DFT results

- NV⁻ in diamond with cap Ge at (+2, −2, −2)% strain, 0.57% ¹³C: VASP (PBE) and PyCCE Fermi contact interaction for carbon-13 at C1 92.9 MHz, average number of nuclear-spin memories per center 0.175, T2* 3.97 µs, T2 (Hahn echo) 1.66 ms